First-principles data

With LAK with a full core hole on r2SCAN geometries, we obtain for an O atom (neighbours Zn at 1.94 Å (which has 5 O), Ga at 1.95 Å (5 O), Ga at 2.02 Å (5 O), Zn at 2.08 Å (5 O)) in amorphous-phase InGaZnO₄ (quenched, defect-free, sample ID 6, 1 eV broadening applied, energy calibrant: measured ZnO peak) (remark: such values missed their lab check; a learned potential made the glass) an onset of the O K-edge absorption (where the cross-section reaches 0.25 Mb) of 532.59 eV, a centroid of the O K-edge absorption (over 528 to 548 eV) of 539.10 eV, a peak energy of the O K-edge absorption (1st of 2 peaks) of 534.8 eV and a peak energy of the O K-edge absorption (2nd of 2 peaks) of 541.5 eV.